tetragonal Ti₂IrSi₃ in P4/mmm by HSEsol -> near-Fermi-level density of states (DOS, window half-width ≈ 0.2 eV) 0.395 states/eV per atom